{"compound": "rhombohedral Ni₄Ge₃P₉", "space_group": "R3", "method": "r²SCAN", "current spin polarization (I_maj − I_min)/(I_maj + I_min) [%]": 0.0, "smallest principal plasma frequency [eV]": 1.80, "max. eigenvalue of the ωp tensor [eV]": 2.22, "ρλ product [10⁻¹⁶ Ω m²]": 32.8, "product of bulk resistivity and mean free path along the most favourable axis [10⁻¹⁶ Ω m²]": 25.6, "(ρλ)_max (worst axis) [10⁻¹⁶ Ω m²]": 38.2}
{"compound": "monoclinic FeNiSb₄", "space_group": "P2/m", "method": "r²SCAN", "current spin polarization (I_maj − I_min)/(I_maj + I_min) [%]": 0.0, "smallest principal plasma frequency [eV]": 1.64, "max. eigenvalue of the ωp tensor [eV]": 4.87, "ρλ product [10⁻¹⁶ Ω m²]": 29.4, "product of bulk resistivity and mean free path along the most favourable axis [10⁻¹⁶ Ω m²]": 13.9, "(ρλ)_max (worst axis) [10⁻¹⁶ Ω m²]": 87.8}